[r2SCAN+rVV10] bilayer of GaSe-type GaInTe2 (Te-Ga-In-Te from the bottom) sliding from AbbA BccB to AbbA CaaC stacking, site order: bottom to top, uppercase = anion (remark: not checked against measurements): magnitude of the electrostatic potential step across a lone GaSe-type GaInTe2 layer on this lattice = 0.125 V, change in the electrostatic potential offset (upper vacuum plateau minus lower) = 74.0 mV, magnitude of ΔP_2D/2 on switching (out-of-plane dipole per unit area) = 0.327 pC/m, interlayer binding energy (in AbbA BccB stacking) = 14.54 meV/Å², sliding barrier (out of AbbA BccB stacking) = 21.48 meV per unit cell, sliding barrier per area (out of AbbA BccB stacking) = 1.422 meV/Å²